Simulation summary

| crystal | space group | functional | result | observed |
|---|---|---|---|---|
| B₃Cr₂ | Cmcm | r2SCAN meta-GGA | density 5.69 g/cm³; energy above competing phases 12 meV/atom; cohesive energy 5.48 eV/atom; states at Fermi level 0.44 per eV per atom | density = 5.6 g/cm³ (orthorhombic) |
| barium disulfide (BaS₂) | C2/c | r2SCAN+rVV10 | density 3.82 g/cm³; energy above competing phases 6 meV/atom; cohesive energy 4.48 eV/atom | density = 3.84 g/cm³ (YbS2 type, single crystal, X-ray density, X-ray diffraction) |
| Se₄Sn₃ | R3̄m | r2SCAN+rVV10 | density 6.01 g/cm³; energy above competing phases 39 meV/atom; cohesive energy 3.43 eV/atom; states at Fermi level 0.36 per eV per atom | - |
| monocalcium aluminate (CaAl₂O₄) | P2₁/m | r2SCAN meta-GGA | density 3.64 g/cm³; energy above competing phases -13 meV/atom; cohesive energy 6.27 eV/atom | CaAl2O4 (orthorhombic): density = 2.98 g/cm³ (single crystal) |
| FeGe₂MgO₆ | C2/c | r2SCAN+U | density 4.76 g/cm³; energy above competing phases -1 meV/atom | - |
| wurtzite-derived zinc silicon nitride | - | r2SCAN meta-GGA | density 4.91 g/cm³; energy above competing phases -206 meV/atom; cohesive energy 4.90 eV/atom | - |
| potassium cuprate(III) (KCuO₂) | Cmcm | r2SCAN+U | density 3.24 g/cm³; energy above competing phases -39 meV/atom | - |
| HfGeO4 | I41/a | r2SCAN meta-GGA | density 8.45 g/cm³; energy above competing phases -14 meV/atom; cohesive energy 6.42 eV/atom | - |
| GaSr₄Zn₃ | Pmm2 | r2SCAN meta-GGA | density 4.10 g/cm³; energy above competing phases 14 meV/atom; cohesive energy 2.07 eV/atom; states at Fermi level 0.70 per eV per atom | - |
| Tb2C2Te | C2/c | r2SCAN meta-GGA | density 7.67 g/cm³; energy above competing phases -41 meV/atom; states at Fermi level 0.20 per eV per atom | - |
| alpha-As2Te3 | C2/m | r2SCAN+rVV10 | density 6.04 g/cm³; energy above competing phases -7 meV/atom; cohesive energy 2.73 eV/atom | density = 6 g/cm³ (300 K), cohesive energy = 2.64 eV per atom (heats of formation) |
| BN₄Zr₅ | I4/m | r2SCAN meta-GGA | density 6.92 g/cm³; energy above competing phases 20 meV/atom; cohesive energy 7.09 eV/atom; states at Fermi level 0.26 per eV per atom | - |